First-principles data

* rhodium tin chloride (RhSnCl5) in P21/c: HSEsol cell volume per atom 31.6 A^3/atom
* TcMoW2TaO15 in P-1: r2SCAN meta-GGA cell volume per atom 14.0 A^3/atom
* BC2N in R3m: r2SCAN+rVV10 cell volume per atom 5.8 A^3/atom
* titanium ruthenium telluride (TiRuTe) in F-43m: r2SCAN meta-GGA cell volume per atom 18.9 A^3/atom
* Ga2SbO5 in Cmcm: r2SCAN+rVV10 cell volume per atom 12.3 A^3/atom
* Ba2Nb2O5N in Pm: r2SCAN meta-GGA cell volume per atom 13.9 A^3/atom
* yttrium copper oxide (YCu2O4) in C2/c: r2SCAN+U+rVV10 cell volume per atom 10.8 A^3/atom
* Sn4Sc4Ba5NaK in I4mm: r2SCAN+rVV10 cell volume per atom 38.3 A^3/atom
* Co3Ge2Sb in P6/mmm: r2SCAN meta-GGA cell volume per atom 14.2 A^3/atom
* Mg10GeTe12 in P3: r2SCAN meta-GGA cell volume per atom 34.2 A^3/atom
* magnesium molybdenum oxide (Mg4Mo3O12) in Pnma: r2SCAN+U cell volume per atom 12.2 A^3/atom
* Cr15AcSr15AtO64 in P-4: r2SCAN meta-GGA cell volume per atom 14.1 A^3/atom